(Zn, W)-codoped AlN in the rocksalt structure (6.25% and 2.08% of cation sites, respectively) (fully relaxed, single Al₄₄Zn₃WN₄₈ SQS) was studied in r2SCAN+rVV10, where its volume/cation equals 16.77 Å³.

Within r2SCAN ΔSCF on r2SCAN+rVV10 geometries, a C atom (bonded to O, and to N and Si of the surface) of intact adsorbed CO on beta-Si₃N₄ (0001) (clean surface) (adsorption density 0.67 nm⁻²) (remark: not checked against measurements; the surface is metastable, as it has a lower form; less sure, as electrons probably drifted into a level that the hole pulls down) is found to have a ΔE_B(C 1s) relative to O-bonded C in CO gas of -3.46 eV and a final-state contribution to the C 1s core-level shift relative to C bonded to O in gas-phase CO of -5.24 eV.

Within r2SCAN+rVV10, a free-standing HfO₂ slab (parent phase: tetragonal P42/nmc, orientation: (001), cation layers: 6) (2 adsorbed HF per face per 25 Å² surface unit cell, indices based on a 3.6 × 3.6 × 5.2 Å unit cell) (remark: not checked against measurements; it may have no barrier to the lower form; only metastable) is found to have an average bond distance in metal layer 1 counting inward from the surface (mean of top and bottom) of 2.100 Å, an average bond distance in metal layer 2 counting inward from the surface (mean of top and bottom) of 2.153 Å and an average bond distance in metal layer 3 counting inward from the surface (mean of top and bottom) of 2.155 Å.

Within r2SCAN+rVV10, TMA on Ge(110) terminated by one H per top-layer Ge atom (non-dissociative adsorption, θ = 0.74 nm⁻²) is found to have an adsorbate charge state from Bader charge analysis (net charge, electron gain negative) of -0.01 e and a change in vacuum level on adsorption of 0.29 eV.

LaNiSi₂ [Cmcm] (at the r2SCAN equilibrium geometry, lattice constants ordered c < a < b) was studied in LAK, where its v_F (Fermi-surface average) equals 5.91 ×10⁵ m/s.

one Cl atom filling a monovacancy 1.2 Å beneath the Rh(110) surface (Cl moves off-site on relaxation) was studied in r2SCAN+rVV10 on rescaled rev-vdW-DF2 geometries (remark: the same calculation in rev-vdW-DF2 missed its lab check on pure metals), where its substitution energy of Cl for Rh (Cl referenced to gas-phase HCl minus ½ H₂, Rh to solid Rh) equals -0.36 eV and its seg. energy (ref. like site at depth 5.2 Å, negative favors this site) equals -3.83 eV.

the gas-phase reaction Sn(nPr)Cl3 → SnCl3 + nPr was studied in a collision-limit estimate on ωB97M(2)//PBE0-D3(BJ) (remark: not checked against measurements), where its log10(k∞,max/s⁻¹) at 200 °C equals -11.9, its log10(k∞,max/s⁻¹) at 300 °C equals -6.3 and its log10(k∞,max/s⁻¹) at 400 °C equals -2.4.

Within r2SCAN+rVV10//rev-vdW-DF2, splitting of chemisorbed SiH₄ into adsorbed SiH₃ and a hydrogen adatom on Si-terminated Mo₅Si₃(110) (remark: the same calculation in rev-vdW-DF2 missed its lab check; it probably has a faster way to split; only an estimate, as no saddle converged) is found to have an activation energy from the adsorbed reactant of 0.23 eV and an apparent activation energy relative to the gas-phase reactant of -1.03 eV.

Within HSE06 ΔSCF on r2SCAN geometries, a Zn atom (neighbours O at 1.90, 2.05, 2.24 and 2.30 Å; H at 1.66 Å; nearest metal In at 3.07 Å; 1.66 Å from the defect) at interstitial H (charge -1; as H on metal; nearest metals Zn at 1.7 Å, In at 1.9 Å, Zn at 3.0 Å, Ga at 3.3 Å and Ga at 3.5 Å) in low-density a-InGaZnO₄ model with ρ = 5.53 g·cm⁻³ (remark: not checked against measurements; a learned potential made the glass; usually not the lowest form at this charge; without the cell's charged background, about 0.2 eV higher per unit of positive charge) is found to have a Zn 2p BE shift vs. mean Zn BE of the defect-free film of 0.04 eV.

Within HSE06 hybrid DFT, an O atom (bonded to 3 Al at 1.77 to 1.84 Å; 2.6 Å from the defect's centre; 3.8 Å into the amorphous Al2O3 from the interface) at an O vacancy (charge +2; 5.2 Å into the amorphous Al2O3 from the interface) in a stack of amorphous ZrO2 on amorphous Al2O3 (remark: one small model of the interface; includes a wider rearrangement of the stack) is found to have a ground-state intrinsic atomic orbital charge q_IAO of O of -0.91 e.

Within ωB97M(2)//PBE0-D3(BJ), the gas-phase reaction TiCp(OMe)3 + H2O → Ti(OH)(OMe)3 + CpH (remark: not checked against measurements) is found to have an enthalpy change of the reaction at 298 K of 19.9 kJ/mol.

oxygen interstitial close to the amorphous HfO₂/amorphous In₃GaZn₂O₈ interface (5.8 Å into the amorphous In3GaZn2O8 from interface 2, bonded to 1 O at charge +2, bonded to 1 Ga + 2 In + 1 Zn at charge -2) was studied in TASK (remark: one site in one model; a metastable level in HSE06; the glass itself may hold the carrier; includes a wider rearrangement of the stack; the defect moves or rebonds away from this site; not converged with the cell's size; the same calculation in HSE06 missed its lab check), where its ε(+2/+1) − E_VBM, a-In₃GaZn₂O₈ equals 0.78 eV.

Within harmonic transition-state theory on optB88-vdW//rev-vdW-DF2, CF₃C(O)CC(CF₃)O(ads) → CF₂C(O)CC(CF₃)O(ads) + F(ads) on the Cu(111) surface (remark: the same calculation in rev-vdW-DF2 missed its lab check on barriers) is found to have a lg(k_fwd/s⁻¹) at 200 °C of 3.9, a lg(k_fwd/s⁻¹) at 300 °C of 5.5, a lg(k_fwd/s⁻¹) at 400 °C of 6.7 and a log10 of the reverse rate constant in s⁻¹ at 300 °C, per site at unit coverages of 9.6.

Hf₀.₅Zr₀.₅O₂ (Pca2₁) doped with Ti at 6.25% of the cation sublattice (film orientation (111), biaxial strain -1%, one Hf₁₅Zr₁₅Ti₂O₆₄ SQS, switching path: uniform, via Pbcm, oxygen through the cation planes) was studied in r2SCAN meta-GGA (remark: not checked against measurements), where its ΔE_sw (switching barrier) equals 141.4 meV per formula unit, its energy difference between the reversed and initial states at fixed dopant positions equals -1.0 meV per formula unit and its spontaneous polarization P_s (half the switched charge along c) equals 68.7 μC/cm2.

the transformation of SiH₂(CH₃)(SiH₂OH) plus H₂O into SiH₃(CH₃) plus SiH₂(OH)₂ under aqueous conditions (1 M undissociated species in pure water, implicit solvent only) was studied in LC-ωPBE-D3(BJ)/SMD//B3LYP-D4 (remark: checked against only a few measurements), where its change in Gibbs energy on reaction at 25 °C equals -107.6 kJ/mol.

the fcc Ir(111) / 6.9 N atoms per nm² / fcc Ir(111) junction (listed from the bottom up, close-packed rows parallel, the two leads aligned) was studied in PBEsol + SOC + Landauer transport (remark: the same calculation in r2SCAN missed its lab check on sharp joins of pure metals; an idealized interface), where its ASR (area-specific resistance) equals 0.649 fΩ m², its ⟨R⟩, average electron reflection probability equals 54.0 % and its area-normalised Landauer conductance, G/A equals 0.8327 ×10¹⁵ S/m².

the gas-phase reaction SeI2 + NH3 → SeI(NH2) + HI was studied in r2SCAN-D4//PBE0-D3(BJ) (remark: not checked against measurements; the saddle lies below the separated products; the barrier from the reactants' complex may be much higher), where its one-step activation enthalpy at 298 K relative to the separated reactants equals 52.0 kJ/mol.

wurtzite AlN with In on 16.7% of the cation sites, with the dopants filling adjacent basal planes in turn (stress-free, Al40In8N48 cell) was studied in r2SCAN+rVV10, where its mean Bader net atomic charge on aluminum equals 2.50 e, its mean Bader net atomic charge on indium equals 1.54 e and its mean Bader net atomic charge on nitrogen equals -2.34 e.

Within B2GP-PLYP-D3(BJ)//ωB97X-D3(BJ), gaseous WCp⁻ (triplet, anion of: (cyclopentadienyl)tungsten) (remark: a ground state's spin is unsure; spin-contaminated) is found to have a quintet–triplet electronic energy gap (E_Q − E_T) of 0.21 eV and an electronic energy of the septet relative to the triplet of 0.23 eV.

Within DD-PBE0, H_i in a-Ga-Zn-O (Ga:Zn = 1:2) (mean across samples) (remark: a learned potential made the glass; the activation energy is too high, to judge by measurements) is found to have a long-range migration barrier from the lowest-energy site, charge state +1 of 1.48 eV.

Pt₂Si₃ [P6₃/mmc] (after r2SCAN structural relaxation) was studied in LAK + Boltzmann transport with a constant relaxation time (remark: the same calculation in r2SCAN missed its lab check on Hall coefficients for a constant mean free path), where its low-field Hall coefficient R_0 for H ∥ a at T = 295 K equals 3.79 ×10⁻¹⁰ m³/C, its low-field ordinary Hall coeff. (295 K, B ∥ c, n-type negative) equals 1.44 ×10⁻¹⁰ m³/C and its direction-averaged initial slope dρ_H/dB of the ordinary Hall resistivity at 295 K (negative if electron-like) equals 3.01 ×10⁻¹⁰ m³/C.

Within B3LYP-D4/C-PCM, the first intermediate in the aqueous cleavage of the Si-O bond of SiF3-OSiH3 (a cluster model of SiO2) by F⁻ (3 further explicit waters, etchant at 1 mol/L, associative path; at this point: adduct) is found to have a r(Si–O_leaving) of 1.661 Å.

The band of the antisymmetric Ga-N stretch of NH bonded to three Ga (mixed with the skeletal bend at NH bonded to three Ga; skeletal bend at Ga bonded to F and three N; 11 modes per cell) on GaN(10-10), with one F on each top Ga and one H on each top N (in-plane cell area of 1.0 nm²) was studied in rev-vdW-DF2, where its mean length of the bonds involved in the stretch equals 1.947 Å.

Within r2SCAN-D4//ωB97X-D3(BJ), the gas-phase dissociative ionization e⁻ + Se(iPr)2 → Se(iPr) + iPr⁺ + 2 e⁻ (remark: not checked against measurements) is found to have a thermodynamic threshold (T = 0 K) of 9.74 eV.

Within RPBE on rev-vdW-DF2 geometries, Li adatom on a free-standing 1H-NbS₂ monolayer with a V_S2 column vacancy (top and bottom S of the same column missing) (remark: not checked against measurements) is found to have a barrier to cross the sheet from its landing position of 2.58 eV.

A Zn atom (neighbours O at 1.93, 1.99, 2.02 and 2.10 Å; H at 1.90 Å; nearest metal Zn at 2.89 Å; 1.9 Å from the defect) at interstitial H (charge 0; as H on metal; nearest metals Zn at 1.7 Å, Zn at 1.9 Å, In at 2.7 Å, Ga at 3.1 Å and In at 3.3 Å) in amorphous In-Ga-Zn oxide (In:Ga:Zn = 3:1:2) was studied in HSE06 on r2SCAN geometries (remark: a learned potential made the glass; the structure isn't a minimum in HSE06; the isotropic part lacks core polarization; this form is never the stable one in HSE06), where its ⁶⁷Zn isotropic hyperfine parameter A_iso equals -38.9 MHz, its ⁶⁷Zn hyperfine tensor eigenvalue closest to zero equals -29.2 MHz, its principal ⁶⁷Zn hyperfine coupling constant of intermediate magnitude equals -41.1 MHz and its zinc-67 principal hyperfine parameter A of largest magnitude equals -46.5 MHz.

Within transition-state theory on r2SCAN+rVV10, the reaction Ru(tmm)(CO)3 → C7H5O3Ru* + H* (by C-H scission; Ru(tmm)(CO)3 = tricarbonyl(trimethylenemethane)ruthenium) at a full inhibitor layer of butanethiol (bound by BuSH → C4H9S* + ½ H2; 5.4 per nm²), less one molecule per cell, on bare Pt(111) surface (surface cell area 1.67 nm², p = 10 Pa) (remark: not checked against measurements; an unconfirmed saddle; assumes that the H is carried off; with estimated vibrations) is found to have a log10 of the site-normalised net rate (s⁻¹) at 150 °C, parallel reactions not considered of -10.2, a log10 of the site-normalised net rate (s⁻¹) at 250 °C, parallel reactions not considered of -8.6 and a log10 of the site-normalised net rate (s⁻¹) at 350 °C, parallel reactions not considered of -7.5.

C at the coincidence-site interface formed by Ru(0001) and WC-structure TaN(0001) with Ta termination (one solute per 1.01 nm² of interface, lattice-matched at 16:13 surface cells with a 13.9° twist, mismatch strain of 2.2% and 2.2% taken up by TaN) was studied in DFT (PBEsol) (remark: the same calculation in r2SCAN missed its lab check; an idealized interface, with no sites tried inside the TaN; the conductor would break within itself first), where its Rice-Wang change in cleavage work per impurity atom (negative when embrittling), impurity left on the Ru side of the cleaved interface equals 0.66 eV.

An O atom (of a hydroxyl; neighbours In at 2.12 Å (which has 5 O), In at 2.21 Å (6 O), Zn at 2.36 Å (5 O); H at 0.984 Å; 0.98 Å from the defect) at interstitial H (charge +1; as a hydroxyl; nearest metals Ga at 2.5 Å, In at 2.5 Å, In at 2.5 Å, Zn at 2.7 Å and In at 3.3 Å) in non-crystalline In–Ga–Zn oxide with [In]:[Ga]:[Zn] = 4:1:1 was studied in r2SCAN with half a core hole (remark: such values missed their lab check; a learned potential made the glass), where its E_onset(with defect) − E_onset(without defect) for the same atom's O K-edge absorption equals 1.94 eV and its defect-induced shift of the same atom's O K-edge absorption centroid equals 1.44 eV.

Within harmonic transition-state theory on optB88-vdW//rev-vdW-DF2, the reaction HCOOH* → HCOO* + H* on Ru(0001) precovered with 1.9 (EtCp) per nm² (1.59 nm² cell) (remark: the same calculation in rev-vdW-DF2 missed its lab check on clean surfaces' barriers; any barrier to entering the layer is left out) is found to have a base-10 logarithm of the reaction probability per incident gas molecule at 300 °C, if not blocked by the layer of 0.0.

Within r2SCAN+rVV10, HfO₂ (Pca2₁) doped with Si at 6.25% of the cation sublattice (fully relaxed, one Hf₃₀Si₂O₆₄ SQS, uniform switching through the tetragonal P4_2/nmc structure) (remark: the tetragonal structure is distorted) is found to have a mean anion shift relative to the cation sublattice of 0.456 Å and an effective anion charge averaged over the switching path of -1.92 e.

indium monophosphide [F4̄3m] (compressed along the [110] axis, cell otherwise free to relax) was studied in r2SCAN meta-GGA, where its lowest elastic wave modulus when strained 12% in compression equals 1.8 GPa.